DFT results

Compound & System & Method & Remark & Result \\
\hline
vitreous GeSe & reaction Ge-Ge + HCl → Ge-Cl + H-Ge of one molecule with one Ge-Ge bond, one bond chosen as typical (2.5 Å), attacked Ge coordinated by 3 Se and 1 Ge, leaving Ge by 4 Ge, angles to the bond 82°, 107°, 112° & rev-vdW-DF2 on r2SCAN+rVV10 geometries & barely checked against measurements; a learned potential made the glass; other bonds change too; probably about 0.2 eV too low, to judge by coupled cluster on molecules & relative TS energy ΔETS (w.r.t. the gas-phase reactant and guest-free glass) 1.52 eV; Ea (from the molecule's lowest state next to the bond) 0.93 eV \\
methyl-terminated OSG (SiCOH) with Me/Si ≈ 0.33 (Si30C10O55H30 cell) & reaction Si-O + CH3OH → Si-OCH3 + H-O of one molecule with one Si-O bond, arithmetic mean across 3 typical bonds & rev-vdW-DF2 on r2SCAN+rVV10 geometries & barely checked against measurements; the glass is a bond-switching model; probably about 0.2 eV too low, to judge by coupled cluster on molecules & relative TS energy ΔETS (w.r.t. the gas-phase reactant and guest-free glass) 1.39 eV; Ea (from the molecule's lowest state next to the bond) 1.59 eV \\
amorphous Si4O5N2 & reaction Si-O + HBr → Si-Br + H-O of one molecule with one Si-O bond, at one 1.62 Å bond picked for a low transition state, with the attacked Si bonded to 2 O and 2 N, and the leaving O to 2 Si at an angle of 132° to the bond & r2SCAN+rVV10 & barely checked against measurements; a learned potential made the glass; probably about 0.2 eV too low, to judge by coupled cluster on molecules; the attacked bond doesn't fully break & relative TS energy ΔETS (w.r.t. the gas-phase reactant and guest-free glass) 0.52 eV; Ea (from the molecule's lowest state next to the bond) 0.92 eV \\
amorphous Hf2Si2O5N2 & reaction Hf-O + NH3 → Hf-NH2 + H-O of one molecule with one Hf-O bond, at one 1.96 Å bond picked for a low product, with the attacked Hf bonded to 6 O, and the leaving O to 2 Hf at an angle of 147° to the bond & r2SCAN on r2SCAN+rVV10 geometries & barely checked against measurements; a learned potential made the glass; other bonds change too; probably about 0.2 eV too low, to judge by coupled cluster on molecules; the search is unsure in glasses with a metal; the attacked bond doesn't fully break & relative TS energy ΔETS (w.r.t. the gas-phase reactant and guest-free glass) 0.19 eV \\